Simulation summary

Task: estimate the r2SCAN+rVV10 result for Cs2SiSb2 (Ibam).
Answer: static εr 9.5

Task: estimate the DFT-r2SCAN result for LaOsGe₃ (I4mm, no. 107).
Answer: net spin moment 0.00 μB/atom

Q: What does DFT-r2SCAN give for LuRuB₂ (Pnma, no. 62)?
A: The E_form is -0.71 eV per atom.

Task: estimate the DFT-PBEsol result for La5Pt2 (C2/c).
Answer: net spin moment 0.00 μB/atom